DFT results

When TiHfPb2O6 [Fm-3m] ((001) plane strained biaxially by -1.5%) is calculated with GGA-PBEsol, the computed band gap is 2.4 eV.

When VSnS2Se2 [P-6m2] (at 6 GPa) is calculated with r2SCAN+rVV10, the computed band gap is 0.0 eV.